Computed values

Within ωB97M-V//ωB97X-D3(BJ), gaseous WCpH (name: (cyclopentadienyl)hydridotungsten) is found to have a quintet–triplet electronic energy gap (E_Q − E_T) of 0.25 eV. gaseous Co(OAc)2⁺ (triplet, cation of: bis(acetato)cobalt) was studied in B2GP-PLYP-D3(BJ)//ωB97X-D3(BJ) (remark: an electronic state is unsure), where its quintet–triplet electronic energy gap (E_Q − E_T) equals 0.71 eV. gaseous PdOCl⁺ (triplet, cation of: chlorooxopalladium) was studied in r²SCAN-D4//ωB97X-D3(BJ), where its quintet–triplet electronic energy gap (E_Q − E_T) equals 0.35 eV. gaseous V(OH)2⁻ (triplet, anion of: dihydroxovanadium) was studied in r²SCAN-D4//ωB97X-D3(BJ) (remark: a ground state's spin is unsure), where its quintet–triplet electronic energy gap (E_Q − E_T) equals -0.06 eV.